Calculated properties

| Compound | Case | Functional | Remark | Result |
|---|---|---|---|---|
| amorphous SiO2 film surface with an areal OH density of 4.1/nm² | reaction AcOH → OAc* + H* (by O-H scission, opening one of the surface's Si-O bonds; AcOH = acetic acid), 1.45 nm² periodic slab, gas held at 10 Pa | transition-state theory on HSE06-D3(BJ)//r²SCAN+rVV10 | r2SCAN+rVV10 missed its lab check on sticking probabilities; a lower path may exist; one patch of a glass that a learned potential made; the slab has a lower form; with estimated vibrations | log10 of the surface reaction rate constant relative to the adsorbed state, k in s⁻¹, T = 250 °C -2.6 |
| amorphous Si3N4, surface groups: 4.3 NH2/nm² + 4.3 NH/nm² | reaction N-[C2H6ClSi]* + MoCl5 → N-MoCl4* + [C2H6ClSi]Cl at a full inhibitor layer of dichlorodimethylsilane (bound by SiMe2Cl2 + H* → SiC2H6Cl* + HCl; 2.6 per nm²), less one molecule per cell,, 1.16 nm² periodic slab, gas held at 10 Pa | transition-state theory on rev-vdW-DF2//r²SCAN+rVV10 | not checked against measurements; a structure isn't fully relaxed; from a constrained structure, not a true saddle; its edge-sharing tetrahedra may be unusually reactive; one patch of a glass that a learned potential made; the slab has a lower form; with estimated vibrations | log10 of the surface reaction rate constant relative to the adsorbed state, k in s⁻¹, T = 400 °C -18.9 |
| pristine W(110) | reaction Hf(NMe2)4 → Hf(NMe2)3* + NMe2* (Hf(NMe2)4 = tetrakis(dimethylamido)hafnium) at a full inhibitor layer of bis(dimethylamino)dimethylsilane (bound by SiMe2(NMe2)2 → SiC4H12N* + C2H6N*; 1.3 per nm²), 1.48 nm² periodic slab, gas held at 10 Pa | transition-state theory on optB88-vdW//r²SCAN+rVV10 | not checked against measurements; an unconfirmed saddle; the inhibitors move aside, over an unknown barrier; with estimated vibrations | log10 of the surface reaction rate constant relative to the adsorbed state, k in s⁻¹, T = 250 °C -13.7 |
| amorphous Al2O3 with 7.2 OH per nm² | reaction [C5H7O2]* + Mo(NMe2)4 → NMe2* + [C5H7O2]Mo(NMe2)3* (Mo(NMe2)4 = tetrakis(dimethylamido)molybdenum) at a full inhibitor layer of acetylacetone (enol) (bound by Hacac + OH* → C5H7O2* + H2O; 3.6 per nm²), less one molecule per cell,, 1.11 nm² cell, gas at 10 Pa | transition-state theory on rev-vdW-DF2//r²SCAN+rVV10 | not checked against measurements; a higher saddle may lie on the way; an unconfirmed saddle; one patch of a glass that a learned potential made; the slab has a lower form; with estimated vibrations | log10 of the surface reaction rate constant relative to the adsorbed state, k in s⁻¹, T = 250 °C -16.0 |
| pristine Ru(0001) | reaction Hf(MeCp)2Me(OMe) → C14H19HfO* + H* (by C-H scission; Hf(MeCp)2Me(OMe) = methoxo(methyl)bis(methylcyclopentadienyl)hafnium) at a full inhibitor layer of acetylacetone (enol) (bound by Hacac → C5H7O2* + ½ H2; 2.5 per nm²), 1.57 nm² periodic slab, gas held at 10 Pa | transition-state theory on rev-vdW-DF2//r²SCAN+rVV10 | not checked against measurements; with estimated vibrations | log10 of the surface reaction rate constant relative to the adsorbed state, k in s⁻¹, T = 250 °C -4.7 |
| pristine Cu(111) | reaction Hf(NMe2)4 → Hf(NMe2)3* + NMe2* (Hf(NMe2)4 = tetrakis(dimethylamido)hafnium) at a full inhibitor layer of hexafluoroacetylacetone (enol) (bound by Hhfac → C5HO2F6* + ½ H2; 2.7 per nm²), 1.48 nm² periodic slab, gas held at 10 Pa | transition-state theory on rev-vdW-DF2//r²SCAN+rVV10 | not checked against measurements; from a constrained structure, not a true saddle; the inhibitors move aside, over an unknown barrier; with estimated vibrations | log10 of the surface reaction rate constant relative to the adsorbed state, k in s⁻¹, T = 250 °C -11.2 |
| amorphous HfO2 film surface with an areal OH density of 6.7/nm² | reaction [C5H9O2]* + Hf(NMe2)4 → NMe2* + [C5H9O2]Hf(NMe2)3* (Hf(NMe2)4 = tetrakis(dimethylamido)hafnium) at a full inhibitor layer of pivalic acid (bound by tBuCOOH + OH* → C5H9O2* + H2O; 3.3 per nm²), less one molecule per cell,, 1.19 nm² periodic slab, gas held at 10 Pa | transition-state theory on optB88-vdW//r²SCAN+rVV10 | not checked against measurements; from a constrained structure, not a true saddle; one patch of a glass that a learned potential made; with estimated vibrations | log10 of the surface reaction rate constant relative to the adsorbed state, k in s⁻¹, T = 250 °C -0.8 |
| pristine Mo(110) | reaction EtSH → C2H5S* + H* (by C-H scission; EtSH = ethanethiol), 1.12 nm² periodic slab, gas held at 10 Pa | transition-state theory on rev-vdW-DF2//r²SCAN+rVV10 | this method missed its lab check on sticking probabilities; with estimated vibrations | log10 of the surface reaction rate constant relative to the adsorbed state, k in s⁻¹, T = 250 °C 7.1 |
| bare TiN(100) surface | reaction [C2H3O2]* + WF6 → F* + [C2H3O2]WF5* at a full inhibitor layer of acetic acid (bound by AcOH → C2H3O2* + ½ H2; 5.6 per nm²), 1.78 nm² periodic slab, gas held at 10 Pa | transition-state theory on rev-vdW-DF2//r²SCAN+rVV10 | not checked against measurements; an unconfirmed saddle; its electronic state is in doubt; the adsorbed precursor is ionized, so this holds only at about one per cell; with estimated vibrations | log10 of the surface reaction rate constant relative to the adsorbed state, k in s⁻¹, T = 400 °C 4.0 |